Simulation summary

Calculations on a polar o-phase (Pca21) Hf0.5Zr0.5O2 (111) film with 8 layers of metal ions and vacuum on both sides (polar c axis, layer-by-layer Hf/Zr ordering, OH⁻ and H⁺ adsorbed on the positive and negative faces respectively, each at 1 per 45 Å²) with r²SCAN+rVV10 (remark: not checked against measurements) yield an average bond distance in metal layer 1 counting from the positively polarised surface of 2.141 Å, an average bond distance in metal layer 2 counting from the positively polarised surface of 2.139 Å, an average bond distance in metal layer 3 counting from the positively polarised surface of 2.140 Å, an average bond distance in metal layer 4 counting from the positively polarised surface of 2.139 Å, an average bond distance in metal layer 5 counting from the positively polarised surface of 2.139 Å and an average bond distance in metal layer 6 counting from the positively polarised surface of 2.139 Å.